Calculated properties

crystal & system & method & remark & largest free energy barrier at 80 °C measured from the reactants or any preceding minimum [kJ/mol] & log10(k$_{Eyring}$/s⁻¹) per bond at 80 °C with 1 mol/L etchant \\
\hline
the aqueous cleavage of the Si-O bond of Si(OH)3-OSi(OH)3 (a cluster model of SiO2) by OH⁻ & 1 further explicit water, etchant at 1 mol/L, associative path & ωB97M-V/SMD//B3LYP-D4 & this method missed its lab check; the change with temperature is unreliable; with so few waters the separated reactants lie too high, so the etchant seems too reactive & 52.8 & 5.1 \\